| compound | case | theory | remark | result |
|---|---|---|---|---|
| amorphous indium gallium zinc oxide with an atomic ratio of In:Ga:Zn = 1:1:2 | mean spectrum of 8 random O atoms, melt-quench model no. 2, without defects, 1 eV smearing, energy calibration from the experimental ZnO peak position | r2SCAN with a full core hole | such values missed their lab check; a learned potential made the glass | onset energy of the oxygen K-edge NEXAFS spectrum at the 0.25 Mb level 531.91 eV; centroid energy of the O K-edge absorption spectrum between 528 and 548 eV 538.48 eV; O K-edge absorption peak energy (single peak) 534.4 eV |
| loss of Br⁻ from CCl₂Br₂ on gas-phase electron attachment to leave neutral CCl₂Br | - | CCSD(T)//ωB97X-D3(BJ) | not checked against measurements | thermochemical threshold Eth(0 K) -1.00 eV |